Simulation summary

With HSE06@PBE, we obtain for the (0001) surface plane of hexagonal ordered Si0.5Ge0.5 [#187] (12.9 Å film, hydrogen-capped) a computed min. direct gap of 1.434 eV.

With HSEsol, we obtain for the (11-20) surface plane of hexagonal MgZnNF [#187] (3.5 Å film) a computed min. direct gap of 3.667 eV.

Calculations on monoclinic Mo3SSe3Te2 [#8] with DFT (LDA) yield a computed E_gap of 0.70 eV.

Calculations on the (110) surface of YScInN3 [I4mm] (7.0 Å film) with PET-OMAD-S (machine-learned potential) yield a surface energy per unit area of 0.97 J/m2.

With PET-OMat-S+D3(BJ) (machine-learned potential), we obtain for orthorhombic AlB2P2As [#44] a volume of 14.7 A^3/atom.

With DFT-PBEsol, we obtain for the (110) surface plane of tetragonal CoNiCu [#107] (3.5 Å film) a DOS within ~0.2 eV of E_F of 1.065 states/eV per atom, a spin polarization around the Fermi energy of -62.29 % and a highest spin magnetic moment among all atomic sites of 1.820 μB.

Calculations on the (11-20) surface of Pb2PF [R-3m] (8.3 Å film) with DFT-PBE yield a computed min. direct gap of 0.424 eV.

Calculations on an atomically thin sheet of Ge4H (with F for the outermost H) with LAK yield a computed E_gap of 0.73 eV.

With MACE-MPA-0 (machine-learned potential), we obtain for tetragonal Sc2GaN3 [#139] a volume of 11.1 A^3/atom.

With DFT-HSE06, we obtain for the Fe_Mn defect in tetragonal CaMnAsBi [#119] (under +3% of biaxial strain in the (001) plane (on the ordered crystal's own axes), 1 in 10) a highest spin magnetic moment among all atomic sites of 4.265 μB.

Calculations on the (001) surface plane of C49 titanium disilicide (8.9 Å film) with r2SCAN+rVV10 (remark: doubtful) yield a DOS within ~0.2 eV of E_F of 0.312 states/eV per atom.

With PET-OMat-S (machine-learned potential), we obtain for tetragonal Ti2ZrCN2 [#107] an E_form of -1.48 eV per atom.

With DFT-PBE, we obtain for orthorhombic ScTaPb4 [#22] an E_form of 0.20 eV per atom.

Calculations on trigonal Ga2BAl3N6 [#157] with DFT-PBE yield a volume of 10.1 A^3/atom.

With DFT-PBE, we obtain for the (010) surface of CaF2 [Pnma] (3.6 Å film) a ⟨d_NN⟩ of 2.255 Å, a slab thickness between the outermost nuclei of 2.030 Å and a minimum distance between any two atoms of 2.255 Å.

With DFT-r2SCAN, we obtain for fluorite-type CoSi2 [Fm-3m] a DOS within ~0.2 eV of E_F of 0.324 states/eV per atom and a ⟨v_F⟩ of 7.873 10⁵ m/s.

Calculations on monoclinic ordered InP0.6As0.4 [#8] with PET-MAD-S 1.6 (machine-learned potential) yield a volume of 26.8 A^3/atom.

With DFT-PBE, we obtain for In3Al2PAs4 [Cm] (remark: without LO-TO splitting) a highest-frequency Γ mode without LO–TO splitting of 396 cm⁻¹.

Calculations on orthorhombic Cd3CoSe3S [#38] with DFT-PBE yield an E_form of -0.41 eV per atom.

Calculations on a sheet of Ti2Sn2Te3SSe4 with DFT-PBEsol (remark: doubtful: the cells may differ in a second way, such as a distortion that only some of them made, so their differences needn't come from the stated change) yield a DOS within ~0.4 eV of E_F of 0.290 states/eV per atom.

Calculations on the (100) surface plane of tetragonal RuCuAl4 [#97] (5.9 Å film) with DFT-PBEsol yield a ⟨d_NN⟩ of 2.489 Å, a slab thickness between the outermost nuclei of 4.636 Å and a minimum distance between any two atoms of 2.471 Å.

With DFT-r2SCAN, we obtain for 2H-vanadium disulfide a computed E_gap of 0.00 eV.

Calculations on the (10-10) surface plane of hexagonal LaNiZn [#189] (12.3 Å film) with r2SCAN+rVV10 yield a computed E_gap of 0.00 eV.

Calculations on Cu substituting for Cr in NbCrN [P4/nmm] (under -1.2% of biaxial strain in the (001) plane, 12.5% Cu) with DFT (LDA) yield a DOS within ~0.4 eV of E_F of 0.445 states/eV per atom.

Calculations on orthorhombic WVO4 [#65] with DFT-PBE yield a DOS within ~0.2 eV of E_F of 0.454 states/eV per atom, a spin polarization around the Fermi energy of 57.06 % and a highest spin magnetic moment among all atomic sites of 1.349 μB.

With DFT-r2SCAN, we obtain for orthorhombic Ti3MoN2 [#44] a volume of 12.5 A^3/atom.

Calculations on the N_O defect in trigonal H2NiO2 [#164] (under +0.75% of biaxial strain in the (0001) plane, 16.7% N) with rev-vdW-DF2 yield a net spin magnetization integrated over the cell of 5 μB and a highest spin magnetic moment among all atomic sites of 1.317 μB.

Calculations on the (001) surface plane of β-ruthenium tetraphosphide [#2] (4.7 Å film) with DFT-PBE yield an E_vac − E_F of 4.83 eV.

Calculations on the Ga_Si defect (next to 4 Mo, 5 Si and 1 W) in orthorhombic WMo2Si6 [#21] (1 in 24) with DFT-r2SCAN yield a lattice constant a of 4.602 Å, a b-axis lattice constant of 7.970 Å, a c lattice constant of 6.567 Å, a ⟨d⟩ from the doped site to its 10 NNs of 2.639 Å and a relative variation of the volume per atom of 0.520 %.

With DFT-PBE, we obtain for the (001) surface of rock-salt VC [Fm-3m] (10.4 Å film) a ⟨d_NN⟩ of 2.018 Å, a slab thickness between the outermost nuclei of 8.427 Å and a minimum distance between any two atoms of 1.941 Å.

With DFT-PBEsol, we obtain for the (001) surface plane of rock-salt lead selenide (15.5 Å film) (remark: doubtful: it includes the strain energy of another functional's geometry) a surface energy per unit area of 0.26 J/m2.

Calculations on an atomically thin sheet of rhombohedral ordered Zn0.75Cd0.25Cl2 [#166] (1 layer) with r2SCAN+D3(BJ) yield an E_form of -1.31 eV per atom.